1. gaseous Zn(OH)(acac), name: (acetylacetonato)(hydroxo)zinc: G0W0@ωB97X-D3(BJ)//ωB97X-D3(BJ) (remark: not checked against measurements) ionization energy of occupied level 26, counted from the highest, degenerate levels grouped 31.9 eV